Computed values

Q: What does r²SCAN+rVV10 give for the (100) face of Y5CS5 (space group C2/m, No. 12) (5.7 Å film) (remark: doubtful: it includes the strain energy of another functional's geometry)?
A: The surface energy is 1.61 J/m2.

Q: What does LDA give for the (001) face of LaScO3 (space group P2_1/m, No. 11) (12.8 Å film)?
A: The ionization energy is 5.62 eV.

Q: What does r²SCAN give for the (100) face of TiV5 (space group Cmmm, No. 65) (6.5 Å film)?
A: The mean distance to the nearest neighbour is 2.534 Å, the distance between the film's outermost nuclei is 4.277 Å and the shortest distance between two atoms is 2.494 Å.

Q: What does GGA-PBEsol give for Rh2Ni3 (space group R-3m, No. 166)?
A: The density of states within about 0.2 eV of the Fermi level is 1.634 states/eV per atom, the spin polarisation near the Fermi level is -31.12 % and the largest spin moment on one atom is 0.774 μB.

Q: What does LDA give for the (101) face of Y5Au4Al (space group P4/mmm, No. 123) (13.9 Å film)?
A: The work function is 3.20 eV.

Task: estimate the HSE06 result for a (100)-oriented film of Fe3Ir (about 8 Å thick ({0001} on the underlying hexagonal axes)).
Answer: calculated band gap 0.00 eV

Q: What does HSE06 give for Fr2CdSe2 (space group Ibam, No. 72)?
A: The calculated widest gap near the Fermi level is 2.425 eV and the calculated gap between filled and empty levels is 2.425 eV.

Q: What does GGA-PBEsol give for a Mg-on-Si substitution (Mg_{Si}) (site 1 of 2) in Pt2Si (space group P31m, No. 157) (1 in 9)?
A: The density of states within about 0.4 eV of the Fermi level is 0.298 states/eV per atom.

Q: What does r²SCAN give for CeY3Rh4P4 (space group C2, No. 5)?
A: The volume is 18.6 Å³/atom.

Task: estimate the HSE06 result for the (110) face of Pt3AuZn2 (space group P4/mmm, No. 123) (10.1 Å film) (remark: doubtful).
Answer: density of states within about 0.2 eV of the Fermi level 0.249 states/eV per atom

Q: What does r²SCAN give for the (10-10) surface of Sc3FeIn3Ge2 (space group P-62m) (6.1 Å film)?
A: The density of states within about 0.2 eV of the Fermi level is 0.361 states/eV per atom, the spin polarisation near the Fermi level is -7.44 % and the largest spin moment on one atom is 2.392 μB.

Task: estimate the r²SCAN result for a neutral Ta-on-Ni antisite in TaNi3 (space group P63/mmc) (24-atom cell).
Answer: mean outward shift of the defect site's first shell of neighbours 0.062 Å and largest shift of a host atom 0.173 Å